Mg2HgZnS4 [P3m1]
functional: DFT-HSE06
atomic volume: 22.8 Å³ per atom